Relaxed structures from a DFT study of cleavage through a sheet of Sn on Ge sites in the (111) plane of Ge (Fd-3m); 1.79 Sn per nm² or 1 per 4 primitive cells of the plane, neutral cell, cut between atomic planes 2.46 Å apart

They can include metastable forms, forms that only their symmetry keeps from distorting, and reference structures, such as a clean host or a free molecule. Many lattices were held, and may come from another functional. Learned potentials proposed many of the starting structures, and made any amorphous part.

A slab (39 Ge and 1 Sn atoms), relaxed in r2SCAN with the first 8 atoms held:
40
Lattice="8.0341 0 0 4.017 6.9577 0 0 0 26.4" pbc="T T F"
Ge 4.017 0.001 12.81
Ge 8.034 0.001 12.81
Ge 6.025 3.48 12.81
Ge 10.042 3.48 12.81
Ge 2.008 1.16 13.63
Ge 6.025 1.16 13.63
Ge 4.017 4.639 13.63
Ge 8.034 4.639 13.63
Ge 2.083 1.203 5.812
Ge 8.108 4.682 5.812
Ge 6.202 1.262 6.81
Ge 4.193 4.741 6.82
Ge 3.995 2.307 7.036
Ge 8.294 2.471 6.979
Ge 10.02 5.787 7.036
Ge 6.285 5.949 6.98
Ge 4.026 2.325 9.542
Ge 8.018 2.311 9.483
Ge 6.009 5.79 9.481
Ge 10.051 5.805 9.542
Ge 0.008 0.005 10.347
Ge 6.032 3.485 10.347
Ge 10.033 3.474 10.341
Ge 8.023 6.952 10.342
Ge 1.999 1.157 16.1
Ge 6.032 1.164 16.082
Ge 4.027 4.645 16.099
Ge 8.026 4.633 16.1
Ge 4.016 2.313 16.907
Ge 10.036 5.802 16.907
Ge 8.037 2.322 16.968
Ge 6.039 5.807 16.953
Ge 4.171 2.329 19.412
Ge 5.825 5.683 19.447
Ge 10.127 5.928 19.412
Ge 7.673 2.112 19.452
Ge 7.92 6.893 19.647
Sn 9.873 3.382 19.753
Ge 5.991 3.48 20.668
Ge 4 6.928 20.668

A slab (39 Ge and 1 Sn atoms), relaxed in r2SCAN with the first 8 atoms held:
40
Lattice="8.0341 0 0 4.017 6.9577 0 0 0 26.4" pbc="T T F"
Ge 0 0 12.81
Ge 4.017 0 12.81
Ge 2.008 3.479 12.81
Ge 6.025 3.479 12.81
Ge 2.008 1.16 13.63
Ge 6.025 1.16 13.63
Ge 4.017 4.639 13.63
Ge 8.034 4.639 13.63
Ge 2.597 1.5 5.807
Ge 8.626 4.981 5.797
Ge 8.728 2.724 6.81
Ge 6.723 6.198 6.81
Ge 6.659 1.526 6.995
Ge 4.651 5.004 6.995
Ge 4.429 2.557 7.19
Ge 10.456 6.037 7.187
Ge 7.947 2.269 9.407
Ge 5.938 5.749 9.407
Ge 4.008 2.314 9.583
Ge 10.04 5.797 9.581
Ge 9.992 3.453 10.317
Ge 7.986 6.927 10.317
Ge 6.013 3.472 10.371
Ge 12.044 6.954 10.375
Ge 6.021 1.127 16.094
Ge 2 1.155 16.085
Ge 8.006 4.623 16.102
Ge 3.986 4.651 16.094
Ge 4.014 2.318 16.874
Ge 8.027 2.3 16.913
Ge 6.005 5.802 16.913
Ge 9.997 5.772 17.021
Ge 7.959 2.303 19.379
Ge 4.237 2.447 19.377
Ge 5.973 5.741 19.379
Ge 4.003 0.046 19.644
Ge 2.041 3.444 19.644
Sn 10.409 6.01 19.826
Ge 6.143 3.547 20.62
Ge 0.492 0.285 20.802

A slab (39 Ge and 1 Sn atoms), relaxed in r2SCAN with the first 8 atoms held:
40
Lattice="8.0341 0 0 4.017 6.9577 0 0 0 26.4" pbc="T T F"
Ge 4.017 0.001 12.81
Ge 8.034 0.001 12.81
Ge 6.025 3.48 12.81
Ge 10.042 3.48 12.81
Ge 2.008 1.16 13.63
Ge 6.025 1.16 13.63
Ge 4.017 4.639 13.63
Ge 8.034 4.639 13.63
Ge 2.081 1.204 5.808
Ge 8.106 4.683 5.805
Ge 6.198 1.263 6.812
Ge 4.189 4.742 6.813
Ge 3.99 2.307 7.04
Ge 8.29 2.471 6.977
Ge 10.015 5.786 7.037
Ge 6.282 5.948 6.978
Ge 4.016 2.32 9.545
Ge 8.007 2.305 9.479
Ge 6 5.786 9.48
Ge 10.042 5.798 9.542
Ge 8.032 0 10.347
Ge 6.024 3.48 10.347
Ge 10.023 3.469 10.343
Ge 8.016 6.948 10.343
Ge 2.015 1.164 16.091
Ge 6.047 1.176 16.095
Ge 4.04 4.648 16.094
Ge 8.046 4.648 16.097
Ge 4.022 2.321 16.897
Ge 10.059 5.81 16.903
Ge 8.063 2.336 16.955
Ge 6.051 5.816 16.953
Ge 7.779 2.214 19.449
Ge 4.044 2.334 19.402
Ge 5.812 5.628 19.445
Ge 10.06 5.805 19.403
Ge 9.87 3.386 19.606
Ge 7.872 6.853 19.61
Ge 5.959 3.439 20.628
Sn 11.998 6.924 20.91

A periodic cell of the crystal with a sheet of the guest (Ge39Sn), relaxed in r2SCAN with its height free:
{"group": "R3m", "cell": {"a": 8.034, "c": 49.466}, "sites": [["Ge", "3a", 0, 0, 0.0413], ["Ge", "3a", 0, 0, 0.091], ["Ge", "3a", 0, 0, 0.2414], ["Ge", "3a", 0, 0, 0.2912], ["Ge", "3a", 0, 0, 0.4427], ["Ge", "3a", 0, 0, 0.4921], ["Ge", "3a", 0, 0, 0.6382], ["Ge", "3a", 0, 0, 0.8405], ["Ge", "3a", 0, 0, 0.8901], ["Ge", "9b", 0.0008, 0.5004, 0.8912], ["Ge", "9b", 0.0012, 0.5006, 0.8414], ["Ge", "9b", 0.0032, 0.5016, 0.0918], ["Ge", "9b", 0.0129, 0.5064, 0.0422], ["Ge", "9b", 0.1668, 0.3337, 0.9746], ["Ge", "9b", 0.1669, 0.3339, 0.0246], ["Ge", "9b", 0.167, 0.334, 0.7745], ["Ge", "9b", 0.1671, 0.3341, 0.8243], ["Ge", "9b", 0.1679, 0.3358, 0.574], ["Ge", "9b", 0.1683, 0.3365, 0.6237], ["Sn", "3a", 0, 0, 0.6908]]}
